Simulation summary

| Crystal | Symmetry | Method | Result |
|---|---|---|---|
| La2Cu4Al3Sn | P-4m2 | r²SCAN | avg. Bader vol. (La) 22.4 Å^3; avg. Bader vol. (Cu) 21.1 Å^3; avg. Bader vol. (Al) 13.2 Å^3; avg. Bader vol. (Sn) 24.5 Å^3 |
| Fe4CoPtSi2 | P-4m2 | r²SCAN | avg. Bader vol. (Fe) 10.3 Å^3; avg. Bader vol. (Co) 11.3 Å^3; avg. Bader vol. (Pt) 18.1 Å^3; avg. Bader vol. (Si) 11.5 Å^3 |
| GdLuHg2 | P4/mmm | r²SCAN | avg. Bader vol. (Gd) 20.4 Å^3; avg. Bader vol. (Lu) 16.1 Å^3; avg. Bader vol. (Hg) 31.4 Å^3 |
| Li7Nb8O24 | P1 | r²SCAN | avg. Bader vol. (Li) 3.1 Å^3; avg. Bader vol. (Nb) 9.1 Å^3; avg. Bader vol. (O) 13.8 Å^3 |
| KCuMgCl5 | C2/c | r²SCAN+U+rVV10 | avg. Bader vol. (K) 20.7 Å^3; avg. Bader vol. (Cu) 13.5 Å^3; avg. Bader vol. (Mg) 5.5 Å^3; avg. Bader vol. (Cl) 31.1 Å^3 |
| KLiNbBr6 | C2/c | r²SCAN+rVV10 | avg. Bader vol. (K) 21.9 Å^3; avg. Bader vol. (Li) 3.8 Å^3; avg. Bader vol. (Nb) 13.4 Å^3; avg. Bader vol. (Br) 39.6 Å^3 |
| Hf4ZnC2N | R-3m | r²SCAN | avg. Bader vol. (Hf) 12.4 Å^3; avg. Bader vol. (Zn) 21.8 Å^3; avg. Bader vol. (C) 13.6 Å^3; avg. Bader vol. (N) 12.7 Å^3 |
| PdPtZn4 | C2/m | r²SCAN | avg. Bader vol. (Pd) 17.0 Å^3; avg. Bader vol. (Pt) 19.7 Å^3; avg. Bader vol. (Zn) 11.9 Å^3 |
| LuBi2O4Cl | P4/mmm | r²SCAN | avg. Bader vol. (Lu) 11.6 Å^3; avg. Bader vol. (Bi) 19.8 Å^3; avg. Bader vol. (O) 13.0 Å^3; avg. Bader vol. (Cl) 28.1 Å^3 |
| BaSr5Au6 | Cmmm | r²SCAN | avg. Bader vol. (Ba) 26.3 Å^3; avg. Bader vol. (Sr) 19.6 Å^3; avg. Bader vol. (Au) 35.8 Å^3 |
| Mo4P3 | Pnma | r²SCAN | avg. Bader vol. (Mo) 13.7 Å^3; avg. Bader vol. (P) 15.2 Å^3 |
| BaIr2BP | I4mm | r²SCAN | avg. Bader vol. (Ba) 25.5 Å^3; avg. Bader vol. (Ir) 19.2 Å^3; avg. Bader vol. (B) 11.6 Å^3; avg. Bader vol. (P) 18.2 Å^3 |
| C14H15N3O4S | P-1 | r²SCAN+rVV10 | avg. Bader vol. (C) 8.9 Å^3; avg. Bader vol. (H) 5.8 Å^3; avg. Bader vol. (O) 15.9 Å^3; avg. Bader vol. (N) 11.3 Å^3; avg. Bader vol. (S) 31.4 Å^3 |
| La3RhAu2 | C2/m | r²SCAN | avg. Bader vol. (La) 23.3 Å^3; avg. Bader vol. (Rh) 31.1 Å^3; avg. Bader vol. (Au) 34.8 Å^3 |
| Mg2TeS | P3m1 | r²SCAN+rVV10 | avg. Bader vol. (Mg) 6.9 Å^3; avg. Bader vol. (Te) 53.4 Å^3; avg. Bader vol. (S) 42.9 Å^3 |
| Cu2GaSe2S | Cc | r²SCAN | avg. Bader vol. (Cu) 14.1 Å^3; avg. Bader vol. (Ga) 14.0 Å^3; avg. Bader vol. (Se) 27.6 Å^3; avg. Bader vol. (S) 23.7 Å^3 |
| Ba3MnGe2O8 | P-3m1 | r²SCAN+U | avg. Bader vol. (Ba) 23.2 Å^3; avg. Bader vol. (Mn) 9.7 Å^3; avg. Bader vol. (Ge) 7.8 Å^3; avg. Bader vol. (O) 15.0 Å^3 |
| NdCoIn5 | P4/mmm | r²SCAN | avg. Bader vol. (Nd) 20.9 Å^3; avg. Bader vol. (Co) 16.0 Å^3; avg. Bader vol. (In) 24.4 Å^3 |
| ScAuSn | P6_3mc | r²SCAN | avg. Bader vol. (Sc) 12.3 Å^3; avg. Bader vol. (Au) 27.5 Å^3; avg. Bader vol. (Sn) 24.6 Å^3 |
| SrCaMgCl6 | P-31c | r²SCAN+rVV10 | avg. Bader vol. (Sr) 19.2 Å^3; avg. Bader vol. (Ca) 13.0 Å^3; avg. Bader vol. (Mg) 5.5 Å^3; avg. Bader vol. (Cl) 33.7 Å^3 |
| SrPdPt2Si2 | P-3m1 | r²SCAN | avg. Bader vol. (Sr) 18.8 Å^3; avg. Bader vol. (Pd) 15.1 Å^3; avg. Bader vol. (Pt) 25.4 Å^3; avg. Bader vol. (Si) 13.3 Å^3 |
| Ti4ZnInC2 | P-6m2 | r²SCAN | avg. Bader vol. (Ti) 10.2 Å^3; avg. Bader vol. (Zn) 22.1 Å^3; avg. Bader vol. (In) 25.3 Å^3; avg. Bader vol. (C) 13.4 Å^3 |
| C14H28MnN2O12S2 | P-1 | r²SCAN+rVV10 | avg. Bader vol. (N) 12.9 Å^3; avg. Bader vol. (H) 4.4 Å^3; avg. Bader vol. (Mn) 10.2 Å^3; avg. Bader vol. (C) 11.0 Å^3; avg. Bader vol. (O) 17.6 Å^3; avg. Bader vol. (S) 3.6 Å^3 |
| TiO(SO4) | Pnma | r²SCAN | avg. Bader vol. (Ti) 7.0 Å^3; avg. Bader vol. (S) 3.4 Å^3; avg. Bader vol. (O) 15.8 Å^3 |
| InGaF4 | C2/c | r²SCAN+rVV10 | avg. Bader vol. (In) 33.0 Å^3; avg. Bader vol. (Ga) 6.6 Å^3; avg. Bader vol. (F) 14.9 Å^3 |
| Ba2Ga2O5 | Imma | r²SCAN | avg. Bader vol. (Ba) 22.2 Å^3; avg. Bader vol. (Ga) 8.7 Å^3; avg. Bader vol. (O) 13.6 Å^3 |
| Ca3SiO | Pm-3m | r²SCAN | avg. Bader vol. (Ca) 14.1 Å^3; avg. Bader vol. (Si) 46.4 Å^3; avg. Bader vol. (O) 15.0 Å^3 |
| C32H30N2O8 | P1 | r²SCAN+rVV10 | avg. Bader vol. (C) 9.6 Å^3; avg. Bader vol. (H) 6.4 Å^3; avg. Bader vol. (O) 16.1 Å^3; avg. Bader vol. (N) 10.2 Å^3 |
| Ba2PdAg3Bi4 | P-4m2 | r²SCAN+rVV10 | avg. Bader vol. (Ba) 28.8 Å^3; avg. Bader vol. (Pd) 24.1 Å^3; avg. Bader vol. (Ag) 23.8 Å^3; avg. Bader vol. (Bi) 32.1 Å^3 |
| KHg(CN)2Cl·H2O | Pnma | r²SCAN+rVV10 | avg. Bader vol. (K) 20.6 Å^3; avg. Bader vol. (Hg) 22.4 Å^3; avg. Bader vol. (C) 12.9 Å^3; avg. Bader vol. (O) 19.3 Å^3; avg. Bader vol. (N) 22.4 Å^3; avg. Bader vol. (H) 2.5 Å^3 |
| CaCuZn | Imm2 | r²SCAN | avg. Bader vol. (Ca) 14.3 Å^3; avg. Bader vol. (Cu) 21.8 Å^3; avg. Bader vol. (Zn) 22.1 Å^3 |
| SrLaAgSi3 | Fmmm | r²SCAN | avg. Bader vol. (Sr) 18.9 Å^3; avg. Bader vol. (La) 23.9 Å^3; avg. Bader vol. (Ag) 24.3 Å^3; avg. Bader vol. (Si) 24.1 Å^3 |